When the (110) surface of tetragonal Cu3MnTi8 (space group No. 123) is calculated with r2SCAN, the surface energy is 1.92 J m⁻².